DFT results

Within PBEsol, F GB diffusion in fcc Ir (along the Σ3(112)[11̄0] STGB) (remark: the same calculation in r2SCAN missed its lab check) is found to have a migration barrier of the pair of substitutional F and a vacancy on Ir sites (along [1-10]) of 1.74 eV, a migration barrier of the pair of substitutional F and a vacancy on Ir sites (along [11-1]) of 2.20 eV, a migration barrier of the interstitial F (along [1-10]) of 0.73 eV and a migration barrier of the interstitial F (along [11-1]) of 2.73 eV.